Computed values

Calculations on Sn4Au3ScSr2 (space group P-4m2, no. 115) with r²SCAN yield a states at the Fermi level per eV per atom of its element (Sr 4d) of 0.18, a states at the Fermi level per eV per atom of its element (Sc 3d) of 0.73, a states at the Fermi level per eV per atom of its element (Au 5d) of 0.11, a states at the Fermi level per eV per atom of its element (Sn 5s) of 0.050 and a states at the Fermi level per eV per atom of its element (Sn 5p) of 0.39.

With r²SCAN, we obtain for Ga4Pt3 (space group C2/m, no. 12) a states at the Fermi level per eV per atom of its element (Pt 5d) of 0.18, a states at the Fermi level per eV per atom of its element (Ga 4s) of 0.066 and a states at the Fermi level per eV per atom of its element (Ga 4p) of 0.36.

With r²SCAN, we obtain for Al2Au2Pr (space group P4/nmm, no. 129) a states at the Fermi level per eV per atom of its element (Pr 5d) of 1.01, a states at the Fermi level per eV per atom of its element (Au 5d) of 0.10 and a states at the Fermi level per eV per atom of its element (Al 3p) of 0.41.

Calculations on Ir2Rh5Fe2 (space group P-1, no. 2) with r²SCAN yield a states at the Fermi level per eV per atom of its element (Fe 3d) of 0.66, a states at the Fermi level per eV per atom of its element (Rh 4d) of 1.06 and a states at the Fermi level per eV per atom of its element (Ir 5d) of 1.06.

Calculations on Al2Rh2La (space group P4/nmm, no. 129) with r²SCAN yield a states at the Fermi level per eV per atom of its element (La 5d) of 0.57, a states at the Fermi level per eV per atom of its element (La 4f) of 0.066, a states at the Fermi level per eV per atom of its element (Rh 4d) of 0.31 and a states at the Fermi level per eV per atom of its element (Al 3p) of 0.38.

Calculations on TiRhPdGa (space group I-4m2) with r²SCAN yield a states at the Fermi level per eV per atom of its element (Ti 3d) of 0.40, a states at the Fermi level per eV per atom of its element (Rh 4d) of 0.16, a states at the Fermi level per eV per atom of its element (Pd 4d) of 0.13, a states at the Fermi level per eV per atom of its element (Ga 4s) of 0.004 and a states at the Fermi level per eV per atom of its element (Ga 4p) of 0.15.

With r2SCAN+rVV10, we obtain for W2VSe4S2 (space group P3m1, no. 156) a states at the Fermi level per eV per atom of its element (V 3d) of 0.40, a states at the Fermi level per eV per atom of its element (W 5d) of 0.18, a states at the Fermi level per eV per atom of its element (Se 4p) of 0.033 and a states at the Fermi level per eV per atom of its element (S 3p) of 0.028.

Calculations on GaPt2Ca2 (space group C2/c, no. 15) with r²SCAN yield a states at the Fermi level per eV per atom of its element (Ca 3d) of 0.17, a states at the Fermi level per eV per atom of its element (Pt 5d) of 0.14, a states at the Fermi level per eV per atom of its element (Ga 4s) of 0.025 and a states at the Fermi level per eV per atom of its element (Ga 4p) of 0.63.